Calculated properties

* NASICON-type CaTi4P6O24, +0.75% uniaxial strain along [0001]: GGA-PBEsol (remark: doubtful) hole mass (harmonic mean over directions) 6.155 m_e
* SnSi3C4 (space group P-43m, #215), +0.8% uniaxial strain along [111]: HSE06@PBE calculated smallest direct gap 2.515 eV
* TaSnS2 (space group P6_3/mmc, #194), -1% biaxial strain in the (0001) plane: PET-MAD-S 1.6 (machine-learned potential) energy relative to the unstrained cell 2.433 meV/atom, mean in-plane stress, positive in tension -1.899 GPa
* NaBiS2 (space group R-3m, #166), at 4.5 GPa: PET-OMat-S+D3(BJ) (machine-learned potential) volume 21.4 Å³/atom
* HfTi2VS8 (space group Pmmm, #47): r²SCAN (remark: doubtful: the average over energy may be far from the value at the Fermi level itself, and can even change the other way) density of states within about 0.4 eV of the Fermi level 0.285 states/eV per atom, spin polarisation near the Fermi level 68.38 %
* AgIn (space group P-6m2, #187): MACE-MPA-0 (machine-learned potential) (remark: without LO-TO splitting) highest zone-center phonon 138 cm-1
* Cu3PS4 (space group Pc, #7): r²SCAN formation energy -0.24 eV/atom
* KMgAs (space group P4/nmm, #129): r²SCAN (remark: doubtful) hole mass (harmonic mean over directions) 0.689 m_e